Simulation summary

formula; symmetry; system; theory; remark; result
rhodium monosilicide; Pnma; Cu diffusion via vacancies, on Rh's site, paired with a vacancy of Rh, axes b < a < c; RPBE on r²SCAN geometries; "not checked against measurements; an upper bound; activation energies built on it missed their lab check"; "migration barrier (along [010]) 2.74 eV; upper bound on the migration barrier (within the (001) plane) 2.88 eV; upper bound on the migration barrier (in all three dimensions) 3.24 eV; top of the highest hop in which the guest moves (above the lowest guest-vacancy pair) 1.91 eV"
diffusion of the pair of substitutional Mn and a vacancy on Ni sites along the (110) twin boundary in MnP-type NiSi; -; -; GGA-PBEsol; not checked against measurements; "migration barrier (along [001]) 1.91 eV; migration barrier (along [1-10]) 1.91 eV; migration barrier in the easiest direction minus the bulk's -0.58 eV; migration barrier in the easiest direction minus the bulk's, plus the segregation energy -1.02 eV"
Ta₄N₃; I4/mmm; migration of the Ga interstitial, vacancy-ordered rock-salt structure; PBEsol on r²SCAN geometries; "not checked against measurements; a lower path may be missing"; "migration barrier (within the (001) plane) 4.49 eV; upper bound on the migration barrier (in all three dimensions) 5.26 eV; solution energy at the highest saddle (against bulk Ga) 8.85 eV"
tantalum(III) nitride; P6̄m2; Os diffusion via vacancies, on Ta's site, paired with a vacancy of Ta; optB86b-vdW on r²SCAN geometries; "not checked against measurements; activation energies built on it missed their lab check"; "migration barrier (within the (001) plane) 4.26 eV; upper bound on the migration barrier (in all three dimensions) 4.97 eV; top of the highest hop in which the guest moves (above the lowest guest-vacancy pair) 3.70 eV"